At the r2SCAN+rVV10 level, the reaction Sr-O + H2 → Sr-H + H-O of one molecule with one Sr-O bond in amorphous SrTiO3 (at one 2.47 Å bond picked for a low product, with the attacked Sr bonded to 8 O, and the leaving O to 1 Ti and 2 Sr at angles of 102° and 117° to the bond, at the transition state) (remark: a learned potential made the glass; other bonds change too; reducing the cations instead may be far more favourable; the attacked bond doesn't fully break; a higher saddle may lie on the way) shows a Bader charge of the attacked Sr of 1.62 e, a Bader charge of the leaving O of -1.24 e, a Bader charge of the molecule's attacking H of -0.46 e and a Bader charge of the transferred H of 0.36 e.
According to DD-PBE0, a molecule of O₂ occupying an interstice in an amorphous oxide of In and Zn in the atomic ratio 1:3 (at a site beside a void where it rests at charge 0 as a triplet O2 molecule, with O bonded to Zn at 2.45 Å, In at 2.46 Å, and O bonded to Zn at 2.34 Å, Fermi level at the conduction band minimum, against O2 gas) (remark: a learned potential made the glass; not checked against measurements, and a related check on crystals missed; without dispersion; one site in one model) has a formation energy (charge -1) of 0.30 eV and a formation energy (charge -2) of -0.31 eV.
According to PBEsol ΔSCF on r2SCAN geometries, C on O's site next to Ta on Hf's site in monoclinic HfO2 in P21/c (charge -1, on the O site with 4 Hf at 2.14 to 2.25 Å, atom: C with 1 Ta at 1.96 Å and 3 Hf at 2.17 to 2.22 Å, part of the defect) (remark: such values missed their lab check) has a core-level C 1s binding-energy shift (relative to interstitial C at charge +4) of -10.95 eV.
According to PBEsol, off-center B on the W site in tungsten disilicide in I4/mmm, tetragonal (remark: not checked against measurements; only metastable, as the same atoms are lower as a pair) has a formation energy relative to that of B's most stable site (extreme Si-rich limit, where a native defect costs no energy) of 0.32 eV.
At the BEEF-vdW on rev-vdW-DF2 geometries level, an ordered monolayer of the carboxylic acid C11H5F17O2 (R-COOH → RCOO* + ½ H2, R = 1H,1H,2H,2H-perfluorodecyl) on bare CoSi2(111), ending in a Si-Co-Si trilayer (remark: not checked against measurements; a small difference, which magnifies errors) shows a reaction energy per added molecule (on going from 2.34 to 2.73 per nm², negative if favourable) of -1.1 eV and a reaction energy per added molecule (on going from 2.73 to 3.28 per nm², negative if favourable) of -2.9 eV.
According to HSE06, an O vacancy near the interface of amorphous Y2O3 on amorphous SiO2 (5.3 Å into the amorphous Y2O3 from interface 1, at a site bonded to 3 Y) (remark: one site in one model; shallow levels aren't counted; a lower structure may be missing) has a stable charge with the Fermi level at the VBM of amorphous Y2O3 of 2 e and a stable charge with the Fermi level at the CBM of amorphous Y2O3 of 0.00 e.
According to B3LYP-D4/C-PCM, the aqueous oxidation of the Si-Si bond of SiH3-SiH3 (a cluster model of silicon) by H2O2 (2 further explicit waters, etchant at 1 mol/L, multistep oxidation) (remark: this method missed its lab check) has a Gibbs energy rise at 25 °C (between the two points that set ωB97M-V's barrier) of 121.5 kJ/mol.
According to PBEsol, Ag migration by the interstitial mechanism in Si2N2O in Cmc21 (path: the lowest for long-range travel along one line, charge 0) (remark: the supercell may bias an open shell's anisotropy; not checked against measurements) has a slope of the migration barrier with tensile biaxial strain in the (001) plane of -54 meV/% and a slope of the migration barrier with tensile strain under uniaxial stress along [100] of -6 meV/%.
At the LAK ΔSCF on r2SCAN geometries level, an In atom (with a share of the trapped electrons; neighbours O at 2.09, 2.09, 2.10 and 2.20 Å; nearest metal In at 2.79 Å; 5.31 Å from the defect) at interstitial H (charge -1; as a hydroxyl; nearest metals Zn at 2.3 Å, Zn at 2.4 Å, In at 2.8 Å, Zn at 3.0 Å and In at 3.0 Å) in amorphous In-Zn oxide (In:Zn = 1:2) (remark: not checked against measurements; a learned potential made the glass; it may ionize in a larger cell; metals trap two of the electrons, and in HSE06 such forms are almost never as stable as charge +1; without the cell's charged background, about 0.2 eV higher per unit of positive charge) shows a core-level In 3d binding-energy shift (relative to its element's mean in the defect-free film) of -0.33 eV.
At the PBEsol level, diffusion of the Ge interstitial or interstitialcy along the Σ13 (510)[001] symmetric tilt grain boundary in diamond-cubic Si (charge 0) (remark: not checked against measurements) shows a migration barrier (along [001]) of 0.56 eV, a migration barrier (along [1-50]) of 0.94 eV, a migration barrier in the easiest direction minus the bulk's of 0.06 eV and a migration barrier in the easiest direction minus the bulk's, plus the segregation energy of -1.35 eV.
According to r2SCAN on HSE06 geometries, a nearest-neighbor Fe_Ga–Cd_Ga pair in alpha-gallium(III) nitride (charge -1, spin 5/2, about Cs symmetry, nucleus: Cd with 4 N at 2.17 to 2.19 Å, part of the defect, 3.19 Å from the atom with the most spin) (remark: the isotropic part lacks core polarization) has an isotropic ¹¹¹Cd hyperfine coupling a of -4.41 MHz and an axial ¹¹¹Cd hyperfine coupling b (A∥ = a + 2b) of -1.91 MHz.
At the r2SCAN level, a Ga atom (neighbours O at 1.84, 1.84 and 1.93 Å; H at 1.55 Å; nearest metal Ga at 2.70 Å; 1.55 Å from the defect) at an O vacancy with one H 3.4 Å away (charge +1; as H on metal; the missing O was bonded to 2 Ga and 1 Zn; the metals nearest to the vacant site are Ga at 1.7 Å, Ga at 2.0 Å, Zn at 2.1 Å, Ga at 3.3 Å and Zn at 3.4 Å) in non-crystalline Ga-Zn oxide of metal composition Ga:Zn = 2:1 (remark: such values missed their lab check; a learned potential made the glass; the sign means little, as η is near 1) shows a quadrupole coupling C_Q of ⁷¹Ga of -28.3 MHz and a field-gradient asymmetry η of 0.88.
At the RPBE//rev-vdW-DF2 level, atomic Cl on Al-terminated RuAl(100) with 5.6 Cl per nm² preadsorbed (1.07 nm² cell) (remark: the same calculation in rev-vdW-DF2 missed its lab check on clean surfaces; the search may have missed a lower arrangement of the layer) shows an adsorption energy (negative if bound) of -3.21 eV and a change in adsorption energy from the clean surface (positive if weaker) of 0.71 eV.
At the G0W0@ωB97X-D3(BJ)//ωB97X-D3(BJ) level, gaseous CBr2I (name: dibromoiodomethyl radical) (remark: not checked against measurements) shows a binding energy of occupied level 13 (counted from the highest, with levels of like energy grouped) of 18.3 eV, a binding energy of occupied level 14 (counted from the highest, with levels of like energy grouped) of 19.0 eV, a binding energy of occupied level 15 (counted from the highest, with levels of like energy grouped) of 22.6 eV, a binding energy of occupied level 16 (counted from the highest, with levels of like energy grouped) of 24.9 eV and a binding energy of occupied level 17 (counted from the highest, with levels of like energy grouped) of 26.8 eV.
According to HISS, Mg on Ge's site in alpha-quartz GeO2 in P3121 (net spin 4 μB at charge +2 and 3 μB at charge +1, in a metastable form at charge +2 and +1) (remark: the same atoms are lower as another defect; such barriers missed their lab check, and real ones can be far lower) has a classical capture barrier from the configuration-coordinate curves (hole capture at charge +1) of 0.00 eV and a Marcus capture barrier (hole capture at charge +1) of 0.00 eV.
At the binary-encounter-Bethe (BEB) theory on G0W0 levels//ωB97X-D3(BJ) level, gaseous AgCl(CO) (name: carbonylchlorosilver) (remark: not checked against measurements) shows a total electron-impact ionization cross section at 10 eV of 0.00493 Å², a total electron-impact ionization cross section at 12 eV of 0.760 Å², a total electron-impact ionization cross section at 15 eV of 2.21 Å², a total electron-impact ionization cross section at 20 eV of 4.62 Å², a total electron-impact ionization cross section at 30 eV of 8.21 Å² and a total electron-impact ionization cross section at 50 eV of 11.2 Å².
According to r2SCAN+rVV10, the reaction O-AlBr2* + H2O → O-AlBr(OH)* + HBr (co-reactant's ligand exchange; following O-H* + AlBr3 → O-AlBr2* + HBr; the grafted Al is bonded to one O and two OH of the surface) on hydroxylated α-Al₂O₃(0001) with 15.3 bridging OH/nm² (1.37 nm² cell) (remark: this method missed its lab check on barriers; a lower path may exist; other bonds change too; the saddle may be that of another motion) has an overall barrier (largest rise from any state to a later one, desorption included) of 1.04 eV.
At the r2SCAN level, one additional O atom incorporated in an amorphous TiB₂ matrix (in one cell, at the most stable site, with nearby atoms Ti 1.92, Ti 1.96, Ti 1.99, Ti 2.12 Å away, without zero-point energy) (remark: not checked against measurements; a learned potential made the glass) shows a solution energy at the most stable site (per atom, from triplet O2 gas) of -3.94 eV.
According to RPBE//rev-vdW-DF2, AlH3(N(CH3)3) adsorbed on Al-terminated γ-TiAl(110) precovered with 7.3 Br per nm² (1.37 nm² cell) (remark: the same calculation in rev-vdW-DF2 missed its lab check on clean surfaces; the surface itself rearranges; the layer rearranges into a lower form than its reference; an adsorbed state may be short-lived; it may split as it lands; the layer has a lower arrangement that the search missed; may include a further rebuilding of the surface) has an adsorption energy (negative if bound) of -0.79 eV and a change in adsorption energy from the clean surface (positive if weaker) of 0.24 eV.
At the RPBE//r2SCAN+rVV10 level, the reaction SiH3Cl(g) → SiH2Cl* + H* (dissociative adsorption; SiH2Cl goes to the Sn atom and H to the Ge atom) at neighbouring atoms of two dimers in one row (bare Ge and bare Sn) on clean Ge(001)-(2×1) surface (2.56 nm² cell) (remark: r2SCAN+rVV10 missed its lab check on barriers) shows an activation barrier (from the adsorbed state) of 0.50 eV, a transition-state energy (relative to the separated reactants) of 0.78 eV, a reverse barrier of 1.03 eV and an overall barrier (largest rise from any state to a later one) of 0.78 eV.
According to ωB97M-V/C-PCM//B3LYP-D4, the breaking of the Si-N bond of the SiN_x model cluster Si(NH₂)₂(OH)-NH₂ by the H₃PO₄/H₃O⁺ pair in water (3 further explicit waters, etchant at 1 mol/L, its parts already together, associative path) (remark: this method missed its lab check) has a Gibbs energy of the fourth intermediate relative to the separated reactants (adduct, 25 °C) of -134.2 kJ/mol, a Gibbs energy of the fifth transition state relative to the separated reactants (Si-N breaks, 25 °C) of -97.5 kJ/mol and a Gibbs energy of the product complex relative to the separated reactants (25 °C) of -170.5 kJ/mol.
At the DD-PBE0 level, hydrogen interstitial (H_i) in amorphous In-W oxide with In:W = 14:1 (mean over sites, Fermi level at the conduction band minimum, against ½H2) (remark: a learned potential made the glass; not checked against measurements; single trapped electrons weren't searched, and may be lower in hybrids; some of its traps are shallow in r2SCAN, and may ionise in a larger cell) shows a formation energy (charge -1) of 0.42 eV.
At the HSE06 on r2SCAN geometries level, BAs (F-43m) with S on 1.56% of the As sites (5.7×10²⁰ cm⁻³) (periodic array of neutral dopants, at the undoped r2SCAN lattice, no spin-orbit coupling) (remark: this method missed its lab check) shows a calculated change in the band gap (undoped host with as many electrons in jellium) of -0.019 eV, an optical effective mass (undoped host with as many electrons in jellium) of 0.323 m_e and a unscreened plasma energy (undoped host with as many electrons in jellium) of 1.56 eV.
At the r2SCAN level, a suspended (11-20)-oriented film, 3.01 nm in thickness, of osmium in P6₃/mmc, hexagonal (22 atomic layers) (remark: not checked against measurements; magnetic here, unlike the bulk, perhaps spuriously) shows an excess energy over the bulk crystal (0 K) of 0.254 eV/atom and an excess energy per nominal surface area (0 K) of 4.37 J/m².
At the PW6B95-D3(BJ)//ωB97X-D3(BJ) level, the abstraction reaction RhF₆ + GeH₃ → RhF₅ + GeH₃F in the gas phase (remark: the same calculation in ωB97M-V missed its lab check on transition metals' reaction enthalpies) shows a reaction enthalpy at 298 K of -356.3 kJ/mol.
According to HSE06-D3(BJ)//r2SCAN+rVV10, the ligand transfer F* + Al(C2H5)3 → C2H5* + AlF(C2H5)2, which hands C2H5 to a top In atom (originally bonded to 6 F) on InF₃ (01-12) (1.17 nm² cell) (remark: r2SCAN+rVV10 missed its lab check on barriers; a lower path may exist; the saddle may be that of another motion) has an activation barrier (from the adsorbed state) of 0.59 eV, a transition-state energy (relative to the separated reactants) of -1.70 eV and a reverse barrier (from the adsorbed products) of 0.55 eV.
According to r2SCAN ΔSCF on r2SCAN+rVV10 geometries, an N atom (bonded to 2 C and Si, and to Ir of the surface) of intact adsorbed SiH3(NMe2) on p(2×2)-O/Ir(111) (0.25 ML, fcc hollow) (coverage 0.98 per nm²) (remark: not checked against measurements; at best metastable, as a reacted form is lower) has a core-level N 1s binding-energy shift (relative to N bonded to 2 C and Si in gaseous SiH3(NMe2), after adding the adsorbate-free surface's work function) of 0.44 eV, an initial-state part of the N 1s shift (relative to N bonded to 2 C and Si in gaseous SiH3(NMe2), after adding the adsorbate-free surface's work function) of 3.25 eV and a final-state (screening) part of the N 1s shift (relative to N bonded to 2 C and Si in gaseous SiH3(NMe2), after adding the adsorbate-free surface's work function) of -2.81 eV.
According to r2SCAN+rVV10, the reaction Ga-N-H* + BCl3 → Ga-N-BCl2* + HCl (next cycle's ligand exchange; following N-H* + GaMe3 → N-GaMe2* + CH4 and then N-GaMe2* + NH3 → N-GaMe(NH2)* + CH4 and then N-GaMe(NH2)* + NH3 → N-Ga(NH2)2* + CH4; the grafted Ga is bonded to one N and one NH2 of the surface) on β-Si3N4(0001) with 6.0 NH2 and 6.0 NH per nm² (1.50 nm² cell) has a zero-point correction to the activation barrier (from the adsorbed state) of -0.04 eV, a zero-point correction to the transition-state energy (relative to the separated reactants) of 0.05 eV, a zero-point correction to the adsorption energy before reaction of 0.09 eV and a zero-point correction to the reaction energy (from the separated reactants to the separated products) of -0.10 eV.
At the r2SCAN level, oxygen vacancy near the a-HfO₂/a-Al₂O₃ interface (1.9 Å into the amorphous HfO2 from interface 1, at a site bonded to 3 Hf) (remark: one site in one model; the glass itself may hold the carrier; the defect moves or rebonds away from this site; a lower structure may be missing; the same calculation in HSE06 missed its lab check) shows a transition level above valence band of amorphous HfO2 (+2/-2) of 3.79 eV.
At the ωB97M(2) with measured sublimation enthalpies and rev-vdW-DF2's formation energy of the solid level, MoSi₂(s) formation via MoCl₄(g) + 4 SiH₂I₂(g) → MoSi₂(s) + 2 SiCl₂(g) + 8 HI(g) (remark: the same calculation in ωB97M-V missed its lab check) shows a reaction enthalpy at 298 K of 3.01 eV.
At the CCSD(T)//ωB97X-D3(BJ) level, the gas-phase dissociation RhCp(OH2) → RhCp + H2O (remark: not checked against measurements) shows a bond dissociation energy at 0 K of 0.64 eV.
At the PBE0-D3(BJ)/SMD//B3LYP-D4 level, H₃PO₄ attack on a Si(OH)₃-OSiF₃ cluster representing SiO₂ with Si–O bond rupture in aqueous medium (3 further explicit waters, etchant at 1 mol/L, associative path) (remark: this method missed its lab check) shows a Gibbs energy of the intermediate relative to the separated reactants (adduct, 25 °C) of 24.5 kJ/mol.